First-principles data

Task: estimate the r2SCAN+rVV10 result for a Ru atom (in C14H17Ru; bonded to 10 C) of the adsorbed product of the step Ru(EtCp)2 → C14H17Ru* + H* (Ru(EtCp)2 dissociates at a C-H bond of an ethyl's CH3) on adsorbate-free Ir (111) facet (at a coverage of 0.98/nm²) (remark: the product may have lower forms).
Answer: minimum Ru–C bond length 2.16 angstrom, largest bonded Ru–C distance 2.21 angstrom and vertical offset Δz from the highest non-H atom of the pre-adsorption surface 4.4 angstrom